When NiPd (Pmma) is calculated with DFT-r2SCAN, the real dielectric function ε1(633 nm) is -11 and the imaginary permittivity ε″ at 633 nm is 20.
When trigonal PtTiMg (P-3m1, No. 164) is calculated with DFT-r2SCAN, the real dielectric function ε1(633 nm) is -3.2 and the imaginary permittivity ε″ at 633 nm is 24.
When orthorhombic Pt2PdSc5 (Pbam, No. 55) is calculated with DFT-r2SCAN, the real dielectric function ε1(633 nm) is -2.6 and the imaginary permittivity ε″ at 633 nm is 14.
We ran DFT-r2SCAN on monoclinic SnSc6P2S3 (C2/m, No. 12) and found that its real dielectric function ε1(633 nm) is 4.1 and its imaginary permittivity ε″ at 633 nm is 11.
When cubic Rh3NpH (Pm-3m, No. 221) is calculated with DFT-r2SCAN, the real dielectric function ε1(633 nm) is 1.4 and the imaginary permittivity ε″ at 633 nm is 17.
When monoclinic ZnMg3Y (P21/m, No. 11) is calculated with DFT-r2SCAN, the real dielectric function ε1(633 nm) is -8.3 and the imaginary permittivity ε″ at 633 nm is 19.
We ran DFT-r2SCAN on hexagonal Zn3Ni2Sc (P6/mmm, No. 191) and found that its real dielectric function ε1(633 nm) is -2.2 and its imaginary permittivity ε″ at 633 nm is 13.
We ran DFT-r2SCAN on tetragonal ZnCu2Pd (I-4m2, No. 119) and found that its real dielectric function ε1(633 nm) is -11 and its imaginary permittivity ε″ at 633 nm is 13.
We ran DFT-r2SCAN on monoclinic In5Mg6Sb (P2/m, No. 10) and found that its real dielectric function ε1(633 nm) is -20 and its imaginary permittivity ε″ at 633 nm is 23.
When Sc2Zn5Sn (Cmcm) is calculated with DFT-r2SCAN, the real dielectric function ε1(633 nm) is -2.1 and the imaginary permittivity ε″ at 633 nm is 18.
We ran DFT-r2SCAN on tetragonal SnZnLa2 (P4/mmm, No. 123) and found that its real dielectric function ε1(633 nm) is -3.9 and its imaginary permittivity ε″ at 633 nm is 21.
We ran DFT-r2SCAN on orthorhombic In2Au10Sr (Fmmm, No. 69) and found that its real dielectric function ε1(633 nm) is -17 and its imaginary permittivity ε″ at 633 nm is 14.
We ran DFT-r2SCAN on tetragonal PtPd3La2As4 (P-4m2, No. 115) and found that its real dielectric function ε1(633 nm) is 2.7 and its imaginary permittivity ε″ at 633 nm is 13.
When Li5ScPd6 (Cmmm) is calculated with DFT-r2SCAN, the real dielectric function ε1(633 nm) is -5.9 and the imaginary permittivity ε″ at 633 nm is 19.
When BaCaAuSi3 (Fmmm) is calculated with DFT-r2SCAN, the real dielectric function ε1(633 nm) is 12 and the imaginary permittivity ε″ at 633 nm is 14.
When tetragonal Nb4TaBa2O9 (P4/mmm, No. 123) is calculated with DFT-r2SCAN, the real dielectric function ε1(633 nm) is 4.1 and the imaginary permittivity ε″ at 633 nm is 7.7.
When orthorhombic Sc6Si5 (Ibam, No. 72) is calculated with DFT-r2SCAN, the real dielectric function ε1(633 nm) is 1.8 and the imaginary permittivity ε″ at 633 nm is 22.
When orthorhombic Tl5Ho3 (Cmcm, No. 63) is calculated with DFT-r2SCAN, the real dielectric function ε1(633 nm) is -6.9 and the imaginary permittivity ε″ at 633 nm is 22.
We ran DFT-r2SCAN on monoclinic Ta3ScMg2N6 (C2/m, No. 12) and found that its real dielectric function ε1(633 nm) is -3.3 and its imaginary permittivity ε″ at 633 nm is 3.3.
We ran DFT-r2SCAN on rhombohedral GaPdMg6Ba2 (R-3m, No. 166) and found that its real dielectric function ε1(633 nm) is -6.7 and its imaginary permittivity ε″ at 633 nm is 21.
When orthorhombic InAg2Mg6 (Immm, No. 71) is calculated with DFT-r2SCAN, the real dielectric function ε1(633 nm) is -28 and the imaginary permittivity ε″ at 633 nm is 17.
We ran DFT-r2SCAN on tetragonal CoFe3 (P4/nmm, No. 129) and found that its real dielectric function ε1(633 nm) is -2.1 and its imaginary permittivity ε″ at 633 nm is 18.
When cubic AuCo5S8 (F-43m, No. 216) is calculated with DFT-r2SCAN, the real dielectric function ε1(633 nm) is 10 and the imaginary permittivity ε″ at 633 nm is 15.
We ran DFT-r2SCAN on ScTiSnN (P63mc) and found that its real dielectric function ε1(633 nm) is 0.52 and its imaginary permittivity ε″ at 633 nm is 19.